Simulation summary

non-crystalline InGaZnO<sub>4</sub>, Zn atom (bonded to 4 O; 2.31 Å from the defect) at interstitial H (charge +1; as a hydroxyl; nearest metals Zn at 2.3 Å, Zn at 2.5 Å, In at 2.5 Å, In at 2.6 Å and In at 2.8 Å); r2SCAN meta-GGA (remark: not checked against measurements; a learned potential made the glass; without the cell's charged background, about 0.2 eV higher per unit of positive charge; with the core hole its sign may differ); initial-state Zn 1s core-level binding energy shift relative to the Zn average in the defect-free film -0.31 eV; ΔE<sub>B</sub>(Zn 1s, initial state) with respect to the same site in the defect-free cell 0.05 eV